Simulation summary

K$_5$HCl$_4$ in R-3m, no. 166 by r2SCAN => hole effective mass m$_h$* harmonically averaged over directions 5.586 m_e
Ru$_3$GaGe$_2$ in P-6m2, no. 187 by HSE06 (remark: doubtful: it includes the strain energy of another functional's geometry) => total energy minus that of the P6/mmm configuration in which 60% of pairs are unlike 104.7 meV/atom